CdMgSi2SbAs3 [P1]; HSE06 hybrid DFT; theoretical density: 4.447 g/cc; mean nearest-neighbor separation: 2.456 angstrom; lattice parameter along the a axis: 5.988 angstrom; cell parameter along the b axis: 6.068 angstrom; length of lattice vector c: 6.938 angstrom; average nearest-neighbor distance around As (CN = 4): 2.511 angstrom
Ta3ZrW2C3 [P3m1]; r2SCAN meta-GGA; theoretical density: 13.89 g/cc; mean nearest-neighbor separation: 2.179 angstrom; lattice parameter along the a axis: 3.124 angstrom; length of lattice vector c: 14.67 angstrom; mean bond length between the Zr site and its 3 nearest neighbours: 2.294 angstrom
3C-germanium carbide; r2SCAN meta-GGA; theoretical density: 5.899 g/cc; mean nearest-neighbor separation: 1.978 angstrom; lattice parameter along the a axis: 4.568 angstrom; average nearest-neighbor distance around Ge (CN = 4): 1.978 angstrom
AlBeSiPN2 [Cc]; r2SCAN meta-GGA; theoretical density: 2.994 g/cc; mean nearest-neighbor separation: 1.851 angstrom; lattice parameter along the a axis: 9.517 angstrom; cell parameter along the b axis: 5.587 angstrom; length of lattice vector c: 5.971 angstrom; β angle of the conventional unit cell: 120.7 deg
InMo4C2As [P-6m2]; r2SCAN meta-GGA; theoretical density: 8.812 g/cc; mean nearest-neighbor separation: 2.296 angstrom; lattice parameter along the a axis: 3.177 angstrom; length of lattice vector c: 12.88 angstrom; mean bond length between the Mo site and its 3 nearest neighbours: 2.133 angstrom
Mg2SiGeO6 [C2/m]; r2SCAN meta-GGA; theoretical density: 4.738 g/cc; mean nearest-neighbor separation: 1.871 angstrom; lattice parameter along the a axis: 9.211 angstrom; cell parameter along the b axis: 2.748 angstrom; length of lattice vector c: 6.795 angstrom; β angle of the conventional unit cell: 91.41 deg
HfRuRhAl [F-43m]; r2SCAN meta-GGA; theoretical density: 11.27 g/cc; mean nearest-neighbor separation: 2.696 angstrom; lattice parameter along the a axis: 6.226 angstrom; mean bond length between the Rh site and its 8 nearest neighbours: 2.696 angstrom
SnCu3 [Pm-3m]; r2SCAN meta-GGA; theoretical density: 9.162 g/cc; mean nearest-neighbor separation: 2.706 angstrom; lattice parameter along the a axis: 3.827 angstrom; mean bond length between the Cu site and its 12 nearest neighbours: 2.706 angstrom [experiment: SnCu3 (phase not stated): density 8.9 g/cm³ (298 K)]